LC-ωPBE-D3(BJ)/SMD//B3LYP-D4 with no outer waters and a literature proton hydration energy predicts that the aqueous equilibrium [Ru(H2O)6]³⁺ ⇌ [Ru(OH)(H2O)5]²⁺ + H⁺ (remark: the same calculation in ωB97M-V/SMD missed its lab check; the method's mean absolute error on like measurements is 4.1 log units) has a −log Ka at 25 °C of -3.9.

G₀W₀@r2SCAN + r2SCAN relaxation energies gives Cl(N) in Si2ON2 (disilicon dinitride oxide) [Cmc21] (remark: the host's gap may be too narrow; the carriers probably lie mostly on the host's atoms; not converged with the cell's size; not checked against measurements) a transition level ε(2+/0) measured from the VBM of 3.25 eV, an acceptor ionization energy (0/-) of 4.80 eV and a transition level ε(-/2-) measured from the VBM of 5.03 eV.

r2SCAN+rVV10 predicts that the reaction Ge-S + HF → Ge-F + H-S of one molecule with one Ge-S bond in vitreous GeS2 (at one 2.35 Å bond picked for a low transition state, with the attacked Ge bonded to 2 S, and the leaving S to 2 Ge at an angle of 83° to the bond) (remark: not checked against measurements; a learned potential made the glass) has an energy of the molecular precursor state relative to the gas-phase molecule plus the empty glass of -0.31 eV.

r2SCAN meta-GGA predicts that an O atom (bonded to 3 In and 1 Zn; 2.60 Å from the defect) at interstitial H (charge -1; as H on metal; nearest metals Zn at 1.8 Å, In at 1.9 Å, In at 2.8 Å, Ga at 2.8 Å and In at 3.1 Å) in low-density a-InGaZnO4 (ρ = 5.24 g/cm³) (remark: such values missed their lab check; a learned potential made the glass; usually not the lowest form at this charge) has an electric quadrupole coupling constant C_Q of the O-17 nucleus of 3.16 MHz and an electric-field-gradient (EFG) asymmetry η of 0.89.